First-principles data

## cubic Cu (copper) (Fm-3m), substitutional Mn solute on the Cu site at a coherent (111) twin boundary
r²SCAN results
Bader charge on Mn at the site closest to the fault plane: 0.70 e
nearest-neighbour distance of Mn at the site closest to the fault plane: 2.556 Å
QTAIM charge of Mn at a site remote from the fault: 0.70 e
nearest-neighbor distance of Mn far from the fault: 2.555 Å
defect relaxation volume away from the fault, in the bulk-like region: 3.5 Å³

## cubic BP (boron phosphide) (F-43m), substitutional Mn solute on the B site at a coherent (111) twin boundary, rotation twin, q = -1
r²SCAN results
remark: the charge may not stay on the guest
Bader charge on Mn at the site closest to the fault plane: 0.82 e
nearest-neighbour distance of Mn at the site closest to the fault plane: 2.21 Å
QTAIM charge of Mn at a site remote from the fault: 0.53 e
nearest-neighbor distance of Mn far from the fault: 2.111 Å